bare W(110) surface, reaction Mo(CO)6 → Mo(CO)5* + CO*, A = 1.13 nm², P = 10 Pa; transition-state theory on optB88-vdW//r2SCAN+rVV10 (remark: r2SCAN+rVV10 missed its lab check on sticking probabilities; from a constrained structure, not a true saddle; with estimated vibrations); base-10 logarithm of the reverse rate coefficient in s⁻¹ at 250 °C: 7.3; log10 of the reactive sticking coefficient at 250 °C: 0.0
bare TiN(100), reaction MoO2Cl2 → MoO2Cl* + Cl* at a full inhibitor layer of butanal (bound by butanal → C4H7O* + ½ H2; 5.6 per nm²), 1.78 nm² cell, gas at 10 Pa; transition-state theory on rev-vdW-DF2//r2SCAN+rVV10 (remark: not checked against measurements; from a constrained structure, not a true saddle; the top may be a constrained point on the way into the layer; with estimated vibrations); base-10 logarithm of the reverse rate coefficient in s⁻¹ at 400 °C: 5.2
bare Mo(110) surface, reaction Mo(CO)6 → Mo(CO)5* + CO* at a full inhibitor layer of trimethoxy(propyl)silane (bound by Si(nPr)(OMe)3 → SiC5H13O2* + CH2O* + ½ H2; 2.0 per nm²), less one molecule per cell,, A = 1.54 nm², P = 10 Pa; transition-state theory on r2SCAN+rVV10 (remark: not checked against measurements; from a constrained structure, not a true saddle; the inhibitors move aside, over an unknown barrier; with estimated vibrations); base-10 logarithm of the reverse rate coefficient in s⁻¹ at 250 °C: 7.4; log10 of the reactive sticking coefficient at 250 °C: 0.0
a-HfO2 slab with 6.7 surface OH per nm², reaction O-H* + HfCp(NMe2)3 → O-Hf(C5H5)(NMe2)2* + HNMe2 (HfCp(NMe2)3 = (cyclopentadienyl)tris(dimethylamido)hafnium) at a full inhibitor layer of iodoethane (bound by EtI → C2H5* + I*; 1.7 per nm²), A = 1.19 nm², P = 10 Pa; transition-state theory on r2SCAN+rVV10 (remark: not checked against measurements; a spectator ligand has slipped on or left its metal; from a constrained structure, not a true saddle; one patch of a glass that a learned potential made; with estimated vibrations); base-10 logarithm of the reverse rate coefficient in s⁻¹ at 250 °C: 7.3
a-Al2O3 slab with 7.2 surface OH per nm², reaction OH* + HCOOH → O2CH* + H2O, A = 1.11 nm², P = 10 Pa; transition-state theory on r2SCAN+rVV10 (remark: this method missed its lab check on sticking probabilities; one patch of a glass that a learned potential made; the slab has a lower form; with estimated vibrations); base-10 logarithm of the reverse rate coefficient in s⁻¹ at 250 °C: 11.6; log10 of the reactive sticking coefficient at 250 °C: -0.1
amorphous Si3N4 with surface densities of 4.3 NH2 and 4.3 NH per nm², reaction N-H* + Hf(OtBu)4 → N-Hf(OtBu)3* + tBuOH (Hf(OtBu)4 = tetrakis(tert-butoxo)hafnium) at a full inhibitor layer of acetic acid (bound by AcOH + NH2* → C2H3O2* + NH3; 4.3 per nm²), less one molecule per cell,, A = 1.16 nm², P = 10 Pa; transition-state theory on ωB97M-V//r2SCAN+rVV10 (remark: not checked against measurements; its edge-sharing tetrahedra may be unusually reactive; one patch of a glass that a learned potential made; the slab has a lower form; with estimated vibrations); base-10 logarithm of the reverse rate coefficient in s⁻¹ at 250 °C: 8.7; log10 of the reactive sticking coefficient at 250 °C: -18.6
a-SiO2 slab with 4.1 surface OH per nm², reaction O-H* + Hf(MeCp)2Me(OMe) → O-Hf(MeCp)2(OMe)* + CH4 (Hf(MeCp)2Me(OMe) = methoxo(methyl)bis(methylcyclopentadienyl)hafnium) at a full inhibitor layer of acetic acid (bound by AcOH + OH* → C2H3O2* + H2O; 3.4 per nm²), A = 1.45 nm², P = 10 Pa; transition-state theory on rev-vdW-DF2//r2SCAN+rVV10 (remark: not checked against measurements; a spectator ligand has slipped on or left its metal; one patch of a glass that a learned potential made; the slab has a lower form; with estimated vibrations); base-10 logarithm of the reverse rate coefficient in s⁻¹ at 250 °C: -3.8
bare Ru(0001), reaction HfCp(NMe2)3 → C11H22HfN3* + H* (by C-H scission; HfCp(NMe2)3 = (cyclopentadienyl)tris(dimethylamido)hafnium) at a full inhibitor layer of C6H6 (bound by C6H6 → C6H6*; 2.5 per nm²), 1.57 nm² cell, gas at 10 Pa; transition-state theory on r2SCAN+rVV10 (remark: not checked against measurements; includes a rearrangement of the surface; the inhibitors move aside, over an unknown barrier; with estimated vibrations); base-10 logarithm of the reverse rate coefficient in s⁻¹ at 250 °C: 4.5